DFT results

crystal  symmetry  functional  formation energy [eV atom⁻¹]
Ba3Al2Se6  C2/c  r²SCAN+rVV10  -1.8